First-principles data

Calculations on LaMg2Ag4 in I4/mmm with HSE yield an energy of formation of -0.28 eV/atom.